1. Dy-substituted wurtzite AlN (33.3% cation-site substitution), zero external stress, single Al32Dy16N48 SQS cell, lowest-lying free (unconstrained) switching path found, 48-f.u. cell: r2SCAN+rVV10 (remark: not checked against measurements) polarisation switching barrier 31.7 meV per formula unit
2. α-quartz germania, arsenic in an interstitial position: DFT-HSE06 (remark: a lower state may be missing; this method missed its lab check) lower limit of the stable charge states -1 e
3. amorphous oxide with a metal composition of In:Ga:Zn = 5:1:3, In atom (bonded to 6 O at 2.10 to 2.29 Å), pristine structure from quench run 3: DFT-r2SCAN (remark: such values missed their lab check, which had only other elements; a learned potential made the glass) ¹¹⁵In NQCC (C_Q) 215 MHz, ηQ 0.84
4. clean tungsten (110) surface, reaction MoO2Cl2 → MoO2Cl* + Cl* at a full inhibitor layer of butylphosphonic acid (bound by BuPO3H2 → PC4H10O3* + ½ H2; 5.4 per nm²), lateral cell area 1.48 nm², under 10 Pa of gas: transition-state theory on r2SCAN+rVV10 (remark: not checked against measurements; an inhibitor lifts off the surface, over an unknown barrier; from a constrained structure, not a true saddle; includes a rearrangement of the surface; the adsorbed precursor is ionized, so this holds only at about one per cell; the inhibitors move aside, over an unknown barrier; the top may be a constrained point on the way into the layer; with estimated vibrations) log10 A (s⁻¹), reaction from the adsorbed state, 400 °C 12.0, decadic logarithm of the rate coefficient in s⁻¹ for reaction out of the adsorbed state at 400 °C -0.5
5. adsorbed SiN(CH3)2 on the Si-terminated (011) facet of PtSi (axes chosen so that b < a < c): rev-vdW-DF2 total net Bader charge summed over the adsorbate atoms 0.00 e, change in work function due to adsorption of one adsorbate per 1.58 nm² -0.61 eV, highest unscaled harmonic adsorbate frequency ω_max 3020 1/cm
6. dicobalt hexacarbonyl tert-butylacetylene adsorbed on a free monolayer of MoS2, coverage 0.72 per nm², intact: r2SCAN+rVV10 surface deformation energy 0.00 eV, ΔE_def of the adsorbate 0.01 eV, interaction energy between the distorted adsorbate and distorted surface -0.75 eV, nonlocal correlation contribution to the adsorption energy (dispersion) -0.66 eV
7. aqueous cleavage of the Sn-O bond of Sn(OH)3-OGa(OH)2(H2O) (a cluster model of an oxide of In, Ga, Zn or Sn, such as IGZO or ITO) by OH⁻, with 3 extra water molecules treated explicitly, 1 mol L⁻¹ etchant, via hydrolysis: r2SCAN-D4/SMD//B3LYP-D4 (remark: this method missed its lab check; includes the metal's uptake of water; the metal may hold too few waters; forms with a further bridge, which can be much lower, were left out) reactant-complex free energy at 25 °C, referenced to the free reactants -125.6 kJ/mol, free energy change from the separate reactants to the Sn-O bond-breaking transition state at 25 °C -79.7 kJ/mol, G_rel of the product complex (25 °C, reference: infinitely separated reactants) -109.0 kJ/mol
8. C (space group Fd-3m), Pt on C's site, charge +2, no free-carrier scattering, 1e20 defects/cm³: r2SCAN + T-matrix and Boltzmann transport (remark: this method missed its lab check on dopants that give free carriers) LTC at 300 K with a 20 nm boundary MFP 63.5 W m-1 K-1, LTC at 300 K with a 100 nm boundary MFP 177 W m-1 K-1, LTC at 300 K with a 1000 nm boundary MFP 341 W m-1 K-1
9. neutral C atom interacting with a neutral Tc atom in vacuum, lowest state found, classical two-body scattering using the repulsive portion of V(R), COM collision energy: scalar-relativistic PBE0 (remark: not checked against measurements) diffusion cross section at 100 eV 2.34 Å², diffusion cross section at 300 eV 1.43 Å², diffusion cross section at 1000 eV 0.680 Å², diffusion cross section at 3000 eV 0.299 Å²
10. solid B3N3H6 (SMILES B1NBNBN1), molecular solid, space group P43212, 4 formula units in the primitive cell: rev-vdW-DF2 (remark: this method missed its lab check on differences between like compounds) zero-point energy difference (gas − solid) -2.9 kJ/mol
11. 6.9 S atoms/nm² at the interface between CsCl-type NiAl(110) and CsCl-type NiAl(110), bottom layer named first, in-plane close-packed directions parallel: DFT-r2SCAN (remark: an idealized interface) average net charge of the interlayer's sulfur atoms from Bader partitioning -1.24 e, closest S-Al approach 2.34 Å, closest S-Ni approach 2.20 Å
12. non-crystalline Si2N2O, reaction Si-N + HBr → Si-Br + H-N of one molecule with one Si-N bond, at one 1.75 Å bond picked as typical, with the attacked Si bonded to 2 O and 2 N, and the leaving N to 3 Si at angles of 131° and 132° to the bond, before the molecule comes: r2SCAN+rVV10 (remark: a learned potential made the glass) QTAIM charge of the attacked Si center 3.18 e, AIM charge on the departing nitrogen atom -2.27 e